Calculated properties

We ran DFT (r2SCAN) on an O atom (bonded to 1 In, 1 Ga and 2 Zn; 3.92 Å from the defect) at an O vacancy holding one H (charge -1; as H on metal; the missing O was bonded to 1 In, 1 Ga and 2 Zn; nearest metals Ga at 1.7 Å, Zn at 2.0 Å, Zn at 2.4 Å, In at 3.1 Å and Ga at 3.2 Å) in amorphous InGaZnO4 (remark: such values missed their lab check; a learned potential made the glass; it may ionize in a larger cell; metals trap two of the electrons, and in HSE06 such forms are almost never as stable as charge +1) and found that its ¹⁷O C_Q is 3.38 MHz and its electric field gradient asymmetry parameter is 0.56.